{"compound": "one ruthenium atom incorporated on the silicon sublattice of TiSi at 3.4 Å below the Si/Ti-terminated (210) face", "system": "cell axes ordered b < c < a", "method": "rev-vdW-DF2", "Ru z-coordinate relative to the top atoms of the clean slab (positive towards vacuum) [angstrom]": -3.37, "off-site displacement of Ru [angstrom]": 0.14, "Ru–Si nearest-neighbour distance [angstrom]": 2.43, "Ru–Ti nearest-neighbour distance [angstrom]": 2.47, "partial charge on Ru from Bader analysis [e]": -1.58, "greatest distance moved by a host atom [angstrom]": 0.11}
{"compound": "single Ru-for-Si substitution 2.8 Å deep in the Si/Ti-terminated C54-TiSi2(131) slab", "system": "axis convention a < b < c, Ru relaxes away from the substitutional site", "method": "rev-vdW-DF2", "Ru z-coordinate relative to the top atoms of the clean slab (positive towards vacuum) [angstrom]": -1.86, "off-site displacement of Ru [angstrom]": 1.14, "Ru–Si nearest-neighbour distance [angstrom]": 2.47, "Ru–Ti nearest-neighbour distance [angstrom]": 2.54, "partial charge on Ru from Bader analysis [e]": -0.96, "greatest distance moved by a host atom [angstrom]": 1.09}